DFT results

Task: estimate the r2SCAN meta-GGA result for LaNiPtGa2 (P4/nmm).
Answer: mean atomic volume 18.5 Å³/atom